Task: estimate the HISS result for a neutral Al vacancy in Cs2Al2P2O9 (P-1) (45-atom cell).
Answer: calculated maximum gap around the Fermi energy 3.071 eV, calculated HOMO-LUMO energy gap ΔE_HL 0.693 eV, net spin magnetic moment per cell 3 μ_B and largest local spin magnetic moment μ_spin 0.785 μ_B

Q: What does N12-SX give for BaSbO3 (R-3) (remark: doubtful)?
A: The hole conductivity effective mass (directional harmonic mean) is 0.621 m_e.

Task: estimate the HSE06 hybrid DFT result for Pb substituting for In in TaRu2In (P4/mmm) (1 in 8).
Answer: calculated HOMO-LUMO energy gap ΔE_HL 0.000 eV

Q: What does HSE06 hybrid DFT give for CuCo3Nb2 (Ama2)?
A: The calculated band gap E_g is 0.0 eV.

Q: What does PET-MAD-S 1.6 (machine-learned potential) give for Ir3Ti3Si2Ge (P-6)?
A: The θ_D from elastic constants is 398.2 K.

Task: estimate the HISS result for the (10-10) surface of AgCo2 (P-3m1) (4.5 Å film).
Answer: density of states N(E) averaged over approximately E_F ± 0.2 eV 0.201 states/eV per atom, spin polarization ratio near the Fermi energy 1.15 % and largest local spin magnetic moment μ_spin 2.249 μ_B

Task: estimate the GW (G0W0@HSE06) result for N on the O site (N_{O}) (site 1 of 3) in FeSeO4 (Pmn2_1) (12.5% N) (remark: not the ground state; doubtful).
Answer: calculated maximum gap around the Fermi energy 2.329 eV and calculated HOMO-LUMO energy gap ΔE_HL 2.329 eV

Q: What does DFT (PBEsol) give for the (010) surface of PtHfSi (P2_1/m) (3.9 Å film)?
A: The vacuum work function is 4.5 eV.

Task: estimate the r2SCAN+D3(BJ) result for vanadium on the Hf site (site 1 of 3) in ordered Hf0.6Ti0.4Se1.8Te0.2 (P3m1) (1 in 9).
Answer: a 3.675 Å, cell length c 30.90 Å, average bond length at the dopant site (6 nearest neighbors) 2.565 Å and atomic volume change ΔΩ/Ω_0 -1.581 %

Task: estimate the DFT (PBEsol) result for Sc on the Zr site (Sc_{Zr}) in ZrB2 (P-3m1) (1 in 18).
Answer: density of states N(E) averaged over approximately E_F ± 0.4 eV 0.078 states/eV per atom

Task: estimate the BEEF-vdW result for the (100) surface of CoTi4 (I4/m) (7.0 Å film) (remark: doubtful: it includes the strain energy of another functional's geometry).
Answer: γ_surf 2.1 J/m^2

Task: estimate the r2SCAN meta-GGA result for a thin film exposing the (100) face of Nb2CuO6 (about 11 Å thick (on the ordered crystal's own axes)) (remark: not the ground state).
Answer: calculated band gap E_g 1.1 eV

Q: What does DFT (PBEsol) give for Zn substituting for Fe in NbFeNiGa (I-4m2) (1 in 8)?
A: The a is 3.884 Å, the cell length c is 6.833 Å, the average bond length at the dopant site (12 nearest neighbors) is 2.681 Å and the atomic volume change ΔΩ/Ω_0 is 1.212 %.

Q: What does r2SCAN+D3(BJ) give for PdSeS (P3m1)?
A: The a is 3.651 Å and the cell length c is 4.797 Å.

Task: estimate the GAM result for Zr5Te6 (P-3m1) (remark: doubtful: it includes the strain energy of another functional's geometry).
Answer: enthalpy of formation -0.4 eV atom⁻¹

Q: What does r2SCAN meta-GGA give for FeCuI4 (C2)?
A: The largest local spin magnetic moment μ_spin is 3.554 μ_B.